Computed values

With MS-PBEl, we obtain for NiLi6 (C2/m) a density of states within about 0.4 eV of the Fermi level of 0.440 states/eV per atom.

Calculations on HfTa4Si3 (I4/mcm, No. 140) with HISS yield a density of states within about 0.4 eV of the Fermi level of 0.455 states/eV per atom.

Calculations on a neutral Ge-site vacancy (site 1 of 7) in SnGe13 (Imm2, No. 44) (28-atom host supercell) with DFT (LDA) yield a density of states within about 0.4 eV of the Fermi level of 0.160 states/eV per atom.

Calculations on the (100) surface of TiPd3 (I4/mmm) (5.8 Å film) with HSEsol (remark: doubtful: it includes the strain energy of another functional's geometry) yield a surface energy of 2.2 J/m².

With DFT-r2SCAN, we obtain for a neutral Pd vacancy (next to 8 Pd, 2 Ta and 2 Te) in TaPd6Te (P4/mmm) (32-atom cell, from the pure elements) a formation energy of 1.4 eV.

Calculations on Se incorporated on the Te sublattice in ZrOTe (P4/nmm, No. 129) (site fraction 1/8) with DFT-PBEsol (remark: doubtful: it includes the strain energy of another functional's geometry) yield a substitution energy of -0.7 eV.

With DFT-HSE06, we obtain for a neutral As-site vacancy in Ba2Au2SnAs (P-6m2, No. 187) (24-atom host supercell) (remark: doubtful) a density of states within about 0.4 eV of the Fermi level of 0.292 states/eV per atom.

Calculations on Si incorporated on the Al sublattice (9-fold site) in RuAl3 (P4_2/mnm, No. 136) (site fraction 1/24) with DFT-PBEsol (remark: doubtful) yield a net spin moment of the cell of 0.087 μB and a largest spin moment on one atom of 0.010 μB.

With HISS, we obtain for Mg2CuGaS4 (I-42m, No. 121) a theoretical widest gap near the Fermi level of 3.674 eV and a theoretical gap between filled and empty levels of 3.674 eV.

Calculations on the (010) surface of Cd2HgS2Se (Imm2) (6.3 Å film) with mBEEF yield an ionization potential of 5.9 eV.

With DFT-HSE06, we obtain for Pb incorporated on the Mg sublattice in dimagnesium carbide (Fm-3m, No. 225) (site fraction 1/32) (remark: doubtful: the moment doesn't fit the electron count, so bands are partly filled on this k-mesh) a theoretical widest gap near the Fermi level of 0.555 eV, a theoretical gap between filled and empty levels of 0.000 eV, a net spin moment of the cell of 0.750 μB and a largest spin moment on one atom of 0.078 μB.

With DFT-PBEsol, we obtain for Mg incorporated on the Mn sublattice (next to 4 Ge and 4 Mn) in inverse Heusler Mn2CoGe (F-43m, No. 216) (6.25% Mg substitution) (remark: doubtful) a density of states within about 0.4 eV of the Fermi level of 0.703 states/eV per atom, a spin polarisation near the Fermi level of 63.87 %, a net spin moment of the cell of 25 μB and a largest spin moment on one atom of 2.782 μB.

Calculations on the (010) surface of CdHgZnSe3 (Cm, No. 8) (4.2-Å-thick slab) with DFT-HSE06 yield an electron affinity of 3.6 eV.

With r2SCAN+SOC, we obtain for Ge incorporated on the Sn sublattice in HfTaSn2S8 (C2/m, No. 12) (site fraction 1/4) (remark: doubtful: it includes the strain energy of another functional's geometry) a substitution energy of 0.7 eV.

With DFT-r2SCAN, we obtain for the (110) surface of MgFeIr2 (Fm-3m, No. 225) (8.5-Å-thick slab) (remark: doubtful) an orbital moment of the most magnetic element of 0.100 μB.

Calculations on the (101) surface of Zr5Te4 (I4/m, No. 87) (10.8-Å-thick slab) with DFT-r2SCAN yield a density of states within about 0.2 eV of the Fermi level of 0.719 states/eV per atom.

With DFT-r2SCAN, we obtain for RbSc5Te4Se4 (Cm, No. 8) (remark: doubtful: two programs disagree under PBEsol) a mean electron effective mass of 0.59 electron masses.

With DFT-r2SCAN, we obtain for Mg2RhIn (Cmcm) a density of 6.266 g/cm³, a mean distance to the nearest neighbour of 2.821 Å, a lattice constant a of 5.855 Å, a lattice constant b of 10.26 Å, a lattice constant c of 4.702 Å and a mean distance from Rh to its 12 nearest neighbours of 2.905 Å.

With DFT-HSE06, we obtain for Zn4S3Te (Cm) a theoretical widest gap near the Fermi level of 1.853 eV and a theoretical gap between filled and empty levels of 1.853 eV.

With HISS+SOC, we obtain for the (010) surface of La2NiAgZn (P2_1/m, No. 11) (4.5-Å-thick slab) a theoretical band gap of 0.0 eV.

With PET-OMat-S (machine-learned potential), we obtain for RuW3Ni2Cu2Al8 (Fmmm, No. 69) a shear modulus (Hill average) of 60.03 GPa, a Young's modulus (Hill average) of 159.2 GPa, a highest zone-centre vibration of the computed cell of 342.7 cm⁻¹, a Poisson's ratio (Hill average) of 0.326, a longitudinal speed of sound in a polycrystal of 5.297 km/s and a transverse speed of sound in a polycrystal of 2.690 km/s.

With DFT (LDA), we obtain for the (001) surface of Nb2Mo (I4/mmm, No. 139) (19.4-Å-thick slab) (remark: doubtful: it includes the strain energy of another functional's geometry) a surface energy of 3.0 J/m².

With DFT-PBEsol, we obtain for PtPd6Ag (P4/mmm) a lattice constant a of 3.898 Å and a lattice constant c of 7.804 Å.

Calculations on In incorporated on the Sn sublattice in SnZrBr6 (C2/m, No. 12) (site fraction 1/4) with DD-RSH-CAM (remark: doubtful) yield a theoretical widest gap near the Fermi level of 1.145 eV.

With DFT-HSE06, we obtain for the (010) surface of Na2US3 (C2/m, No. 12) (5.9-Å-thick slab) a net magnetic moment of 0.3 μB per atom.

With DFT-PBEsol, we obtain for Ge3Si3C2 (Pmm2) a volume of 16 Å³ per atom.

Calculations on the (010) surface of Mg3SeTe2 (Cc, No. 9) (20.0-Å-thick slab) with DFT-HSE06 yield a theoretical smallest direct gap of 3.221 eV.

With AM05, we obtain for Sr3Ca2Al5Sn (P-6m2, No. 187) a density of states within about 0.4 eV of the Fermi level of 0.443 states/eV per atom.

Calculations on the (100) surface of TiMoCu (P4/nmm) (4.7 Å film) with DFT-HSE06 yield a theoretical band gap of 0.0 eV.

Calculations on a neutral Cl-site vacancy (site 1 of 2) in Na2AgPbCl6 (R3, No. 146) (30-atom cell, μ_i = μ_i(pure element)) with BEEF-vdW (remark: doubtful: it includes the strain energy of another functional's geometry) yield a formation energy of 0.8 eV.

Calculations on MoFe4 (P-1, No. 2) with DFT-r2SCAN (remark: doubtful) yield a lattice constant a of 2.932 Å, a lattice constant b of 4.819 Å, a lattice constant c of 4.820 Å, a density of 8.581 g/cm³, a mean distance to the nearest neighbour of 2.502 Å and a mean distance from Fe to its 14 nearest neighbours of 2.688 Å.

Calculations on the (110) surface of ScNbRuRh (F-43m) (6.7 Å film) with DFT-r2SCAN yield a surface energy of 1.9 J/m².